Simulation summary

crystal & symmetry & theory & cell length a [Å] & cell length c [Å] & density [g/cm3] & average nearest-neighbour interatomic distance [Å] \\
\hline
AlBN2 & #156 & DFT (PBE) & 2.860 & 9.395 & 3.284 & 1.665 \\